interstitial F impurity in the subsurface of Rh(211) (stepped), the most weakly bound atom of an adsorbed layer of 5.6 F atoms/nm² (4 per cell), with the others left on the surface, most stable site up to 2.15 Å deep by RPBE on rescaled rev-vdW-DF2 geometries (remark: the same calculation in rev-vdW-DF2 missed its lab check on pure metals; metastable, as a structure with a displaced host atom lies lower) -> energy relative to adsorbed F 4.30 eV
interstitial F atom beneath the PtSi(011) surface with Si termination, axes b < a < c, the most weakly bound atom of an adsorbed layer of 10.1 F atoms/nm² (8 per cell), with the others left on the surface, most stable site 2.37 to 4.73 Å deep by r²SCAN+rVV10 on rescaled rev-vdW-DF2 geometries (remark: the same calculation in rev-vdW-DF2 missed its lab check on pure metals; the layer reconstructs the surface, and other reconstructions may be lower; metastable, as a structure with a displaced host atom lies lower; reference state: metastable, as a structure with a displaced host atom lies lower) -> energy relative to adsorbed F 3.95 eV